{"compound": "reaction Ni(iPr-amd)2* → Ni(CH3CH(CH3)NC(CH3)NC(CH3)CH3)(iPr-amd)* + H* on Al/Ni-terminated NiAl(110) precovered with 21.9 Ni per nm²", "system": "1.64 nm² cell, iPr-amd: N,N'-diisopropylacetamidinate", "method": "harmonic transition-state theory on RPBE//rev-vdW-DF2", "remark": "may include the slab's own magnetism; the program warned about an electronic state; may be too fast, as any rise to the separated fragments isn't counted", "log10 of the rate constant of the forward reaction in s⁻¹ at 200 °C": 0.8, "log10 of the rate constant of the forward reaction in s⁻¹ at 300 °C": 2.9, "log10 of the rate constant of the forward reaction in s⁻¹ at 400 °C": 4.4, "reactive sticking coefficient at 300 °C (log10)": -8.6}
{"compound": "cyclo[C(CH3)(SiH)CHCHCHCH]* → cyclo[C(CH3)(Si)CHCHCHCH]* + H* on the Si-terminated ZrSi2(021) surface (axes c < a < b)", "method": "harmonic transition-state theory on RPBE//rev-vdW-DF2", "log10 of the rate constant of the forward reaction in s⁻¹ at 200 °C": 13.0, "log10 of the rate constant of the forward reaction in s⁻¹ at 300 °C": 13.1, "log10 of the rate constant of the forward reaction in s⁻¹ at 400 °C": 13.1, "log₁₀(k_−1/s⁻¹), reverse step, per site with θ = 1 for each reacting adsorbate, T = 300 °C": 3.5}
{"compound": "reaction Ru(Me-amd)2(CO)2* → Ru(CH3NC(CH3)NCH2)(Me-amd)(CO)2* + H* on Al/Ru-terminated RuAl(110)", "system": "Me-amd: N,N'-dimethylacetamidinate", "method": "harmonic transition-state theory on r2SCAN+rVV10//rev-vdW-DF2", "remark": "the same calculation in rev-vdW-DF2 missed its lab check on barriers; the slab's lower magnetic state isn't used", "log10 of the rate constant of the forward reaction in s⁻¹ at 200 °C": 11.0, "log10 of the rate constant of the forward reaction in s⁻¹ at 300 °C": 11.3, "log10 of the rate constant of the forward reaction in s⁻¹ at 400 °C": 11.6, "log₁₀(k_−1/s⁻¹), reverse step, per site with θ = 1 for each reacting adsorbate, T = 300 °C": 0.5, "reactive sticking coefficient at 300 °C (log10)": 0.0}
{"compound": "reaction Cu(dmap)* + H* → Cu* + Hdmap* on Al/Cu-terminated η2-CuAl(001) (axes b < c < a)", "system": "Hdmap: 1-dimethylamino-2-propanol, dmap: 1-dimethylamino-2-propoxide", "method": "harmonic transition-state theory on rev-vdW-DF2", "remark": "this method missed its lab check on barriers; the saddle is only one stage's, and another may be higher; DFT didn't follow the whole path", "lg(kf/s⁻¹) at 200 °C, site-normalised, unit coverages": -9.7, "lg(kf/s⁻¹) at 300 °C, site-normalised, unit coverages": -5.8, "lg(kf/s⁻¹) at 400 °C, site-normalised, unit coverages": -3.0, "log₁₀(k_−1/s⁻¹), reverse step, per site with θ = 1 for each reacting adsorbate, T = 300 °C": 5.1}
{"compound": "elementary step CF2CCHC(CF2)O* → CFCCHC(CF2)O* + F* on the Al/Cu-terminated θ-CuAl2(101) surface", "method": "harmonic transition-state theory on rev-vdW-DF2", "remark": "this method missed its lab check on barriers", "log10 of the rate constant of the forward reaction in s⁻¹ at 200 °C": 8.1, "log10 of the rate constant of the forward reaction in s⁻¹ at 300 °C": 8.8, "log10 of the rate constant of the forward reaction in s⁻¹ at 400 °C": 9.3}
{"compound": "reaction Mo((CH3)3CN)2(N(CH3)2)2* → Mo((CH3)3CN)(N(CH3)2)2* + (CH3)3CN* on Si-terminated tetragonal MoSi2(112) precovered with 3.6 I per nm²", "system": "1.65 nm² cell", "method": "harmonic transition-state theory on r2SCAN+rVV10//rev-vdW-DF2", "remark": "the same calculation in rev-vdW-DF2 missed its lab check on clean surfaces' barriers; the surface itself rearranges; may be too fast, as any rise to the separated fragments isn't counted", "log10 of the rate constant of the forward reaction in s⁻¹ at 200 °C": -13.4, "log10 of the rate constant of the forward reaction in s⁻¹ at 300 °C": -8.9, "log10 of the rate constant of the forward reaction in s⁻¹ at 400 °C": -5.6, "log10 γ (reaction probability per gas-phase collision with the surface, no blocking by the layer, 300 °C)": -7.2}
{"compound": "reaction CoCp2* → Co(Cp)* + (Cp)* on Co/Si-terminated CoSi(100) precovered with 20.5 Co per nm²", "system": "1.56 nm² cell", "method": "harmonic transition-state theory on r2SCAN+rVV10//rev-vdW-DF2", "remark": "the same calculation in rev-vdW-DF2 missed its lab check on clean surfaces' barriers; the energy of spin polarization is rev-vdW-DF2's; it may split as it lands; the path may rise further; only an estimate, as no saddle converged; the slab's lower magnetic state isn't used; may be too fast, as any rise to the separated fragments isn't counted; may be off by tenths of an eV, from the treatment of spin", "log10 of the rate constant of the forward reaction in s⁻¹ at 200 °C": 6.9, "log10 of the rate constant of the forward reaction in s⁻¹ at 300 °C": 7.9, "log10 of the rate constant of the forward reaction in s⁻¹ at 400 °C": 8.6}
{"compound": "the reaction Pt(acac)2* + O* → Pt(acac)* + CH3C(O)2CHC(CH3)O* on Pt(111)", "system": "acac: acetylacetonate", "method": "harmonic transition-state theory on RPBE//rev-vdW-DF2", "remark": "the saddle is only one stage's, and another may be higher; DFT didn't follow the whole path", "lg(kf/s⁻¹) at 200 °C, site-normalised, unit coverages": -7.7, "lg(kf/s⁻¹) at 300 °C, site-normalised, unit coverages": -4.3, "lg(kf/s⁻¹) at 400 °C, site-normalised, unit coverages": -2.0, "log₁₀(k_−1/s⁻¹), reverse step, per site with θ = 1 for each reacting adsorbate, T = 300 °C": -7.9}
{"compound": "the reaction Mo(CH2CHCH2)Cp(CO)2* + O* → Mo(CH2CHCH2)(CO)2* + cyclo[CH(O)CHCHCHCH]* on Mo(321)", "method": "harmonic transition-state theory on rev-vdW-DF2", "remark": "this method missed its lab check on barriers; an adsorbate's ring lies on the surface, and has nearly left its metal; the barrier may be far too high, as the path may not begin at the reactant's lowest pose; only an estimate, as no saddle converged", "lg(kf/s⁻¹) at 200 °C, site-normalised, unit coverages": -12.6, "lg(kf/s⁻¹) at 300 °C, site-normalised, unit coverages": -8.2, "lg(kf/s⁻¹) at 400 °C, site-normalised, unit coverages": -5.1}
{"compound": "elementary step Ru(acac)2(CO)2* → Ru(CH3C(O)CHC(CH2)O)(acac)(CO)2* + H* on Ru(10-15) with 5.9 Si nm⁻² preadsorbed", "system": "1.69 nm² cell, acac: acetylacetonate", "method": "harmonic transition-state theory on rev-vdW-DF2", "remark": "this method missed its lab check on clean surfaces' barriers; may be too fast, as any rise to the separated fragments isn't counted", "log10 of the rate constant of the forward reaction in s⁻¹ at 200 °C": 9.2, "log10 of the rate constant of the forward reaction in s⁻¹ at 300 °C": 9.6, "log10 of the rate constant of the forward reaction in s⁻¹ at 400 °C": 10.0, "reactive sticking coefficient at 300 °C (log10)": 0.0}
{"compound": "the reaction CF3C(O)2CHC(CF3)O* → CHC(CF3)O* + CF3C(O)O* on Rh(100)", "method": "harmonic transition-state theory on r2SCAN+rVV10//rev-vdW-DF2", "remark": "the same calculation in rev-vdW-DF2 missed its lab check on barriers", "log10 of the rate constant of the forward reaction in s⁻¹ at 200 °C": 6.8, "log10 of the rate constant of the forward reaction in s⁻¹ at 300 °C": 8.0, "log10 of the rate constant of the forward reaction in s⁻¹ at 400 °C": 8.9, "log₁₀(k_−1/s⁻¹), reverse step, per site with θ = 1 for each reacting adsorbate, T = 300 °C": -1.5}
{"compound": "reaction TiBr4* + Al* → TiBr3* + AlBr* on Al-terminated γ-TiAl(110) precovered with 17.5 Al per nm²", "system": "1.37 nm² cell", "method": "harmonic transition-state theory on RPBE//rev-vdW-DF2", "remark": "may be too fast, as any rise to the separated fragments isn't counted", "lg(kf/s⁻¹) at 200 °C, site-normalised, unit coverages": 10.1, "lg(kf/s⁻¹) at 300 °C, site-normalised, unit coverages": 10.6, "lg(kf/s⁻¹) at 400 °C, site-normalised, unit coverages": 11.0}
{"compound": "dissociation of WO2Cl2* into WO2Cl* and Cl* on the Si-terminated (112) surface of tetragonal WSi2 precovered with 14.5 Si/nm²", "system": "1.24 nm² cell", "method": "harmonic transition-state theory on r2SCAN+rVV10//rev-vdW-DF2", "remark": "the same calculation in rev-vdW-DF2 missed its lab check on clean surfaces' barriers; the surface itself rearranges; the search may have missed a lower arrangement of the layer; may be too fast, as any rise to the separated fragments isn't counted", "log10 of the rate constant of the forward reaction in s⁻¹ at 200 °C": 10.3, "log10 of the rate constant of the forward reaction in s⁻¹ at 300 °C": 10.5, "log10 of the rate constant of the forward reaction in s⁻¹ at 400 °C": 10.7}
{"compound": "the reaction Ti(N(CH3)2)2Cl2* + SiH3* → Ti(N(CH3)2)2Cl* + SiH3Cl* on Si-terminated C49-TiSi2(021) (axes a < c < b)", "method": "harmonic transition-state theory on RPBE//rev-vdW-DF2", "lg(kf/s⁻¹) at 200 °C, site-normalised, unit coverages": 0.8, "lg(kf/s⁻¹) at 300 °C, site-normalised, unit coverages": 2.9, "lg(kf/s⁻¹) at 400 °C, site-normalised, unit coverages": 4.3, "log₁₀(k_−1/s⁻¹), reverse step, per site with θ = 1 for each reacting adsorbate, T = 300 °C": 8.2}
{"compound": "reaction Hf(HN(CH3)2)(N(CH3)2)(NH2)(Cp)* → Hf(N(CH3)2)(NH2)(Cp)* + HN(CH3)2* on Hf/N-terminated HfN(100)", "method": "harmonic transition-state theory on optB88-vdW//rev-vdW-DF2", "remark": "the same calculation in rev-vdW-DF2 missed its lab check on barriers; the barrier may be far too high, as the path may not begin at the reactant's lowest pose; no saddle, as the path falls straight to the products", "log10 of the rate constant of the forward reaction in s⁻¹ at 200 °C": 7.4, "log10 of the rate constant of the forward reaction in s⁻¹ at 300 °C": 8.5, "log10 of the rate constant of the forward reaction in s⁻¹ at 400 °C": 9.2, "log₁₀(k_−1/s⁻¹), reverse step, per site with θ = 1 for each reacting adsorbate, T = 300 °C": 1.5}
{"compound": "reaction CO* → C* + O* on Ru/Si-terminated CsCl-type RuSi(110) precovered with 14.4 Si per nm²", "system": "0.97 nm² cell", "method": "harmonic transition-state theory on rev-vdW-DF2", "remark": "this method missed its lab check on clean surfaces' barriers; an adsorbed state may be short-lived; the surface itself rearranges", "log10 of the rate constant of the forward reaction in s⁻¹ at 200 °C": 1.1, "log10 of the rate constant of the forward reaction in s⁻¹ at 300 °C": 3.1, "log10 of the rate constant of the forward reaction in s⁻¹ at 400 °C": 4.5}